| Formula | Space group | System | Method | Remark | Result |
|---|---|---|---|---|---|
| tetragonal V3Fe2 | P4/mmm, tetragonal | - | LDA | - | DOS within ~0.2 eV of E_F 1.188 states/eV per atom; near-E_F spin polarization 42.84 %; largest local spin magnetic moment μ_spin 1.067 μ_B |
| RbK3Cl8 | P1 | - | PBEsol | - | mixing energy relative to KCl2 and RbCl2 in the C2/m structure 2.474 meV atom⁻¹ |
| wurtzite-derived beryllium silicon nitride | - | point defect Te_Be, 1 in every 8 substituted | r2SCAN+D3(BJ)-ATM | doubtful | calculated widest band gap in the vicinity of the Fermi level 1.523 eV |
| monoclinic RhAsP(001) slab | P2_1/c, monoclinic | t_film = 5.5 Å | PBEsol | - | specific surface energy 1.31 J/m^2 |